Calculated properties

| Compound | System | Method | Remark | Result |
|---|---|---|---|---|
| polar orthorhombic Hf0.5Zr0.5O2 (space group 29) with cation-site Mg at 3.12% and compensating O vacancies on 1.56% of the O sublattice | (001)-oriented film at +2% epitaxial strain, biaxial, one Zr16Hf15MgO63 special quasirandom structure, uniform switching through the t-phase | r²SCAN+rVV10 | not checked against measurements; the tetragonal structure is no minimum here, so the path may pass by others | transition-state energy for polarization switching, relative to the initial polar state 49.3 meV per formula unit; energy difference between the reversed and initial states at fixed dopant positions 9.7 meV per formula unit; half of the polarisation reversal 2P_s along the c-axis 42.5 μC/cm² |
| polar orthorhombic (Pca21) ZrO2 with Gd on 12.5% of the cation sites, Si on 6.25% of the cation sites and compensating vacancies on 3.12% of the O sites | stress-free, one quasi-random Zr26Gd4Si2O62 cell, lowest unconstrained path found for polarization reversal in 32 formula units | LDA | not checked against measurements; the polar phase is strongly distorted; may be too low | transition-state energy for polarization switching, relative to the initial polar state 73.2 meV per formula unit |
| wurtzite GaN with Mg on 25% of the cation sites and Zr on 25% of the cation sites | stress-free, one quasi-random Ga24Mg12Zr12N48 cell, uniform polarization reversal through the layered hexagonal structure | HSE06 on r²SCAN+rVV10 geometries | not checked against measurements | transition-state energy for polarization switching, relative to the initial polar state 123.5 meV per formula unit |
| polar orthorhombic ZrO2 (space group 29) with a cation-site Ti fraction of 6.25% | (001) epitaxial film, +2% biaxial strain, alloy modeled by one Zr30Ti2O64 SQS, polarization reversal of 32 formula units along the lowest path found without constraints | r²SCAN+rVV10 | not checked against measurements; the path passes a structure below both polar states; its saddle is one of uniform reversal | transition-state energy for polarization switching, relative to the initial polar state 4.6 meV per formula unit |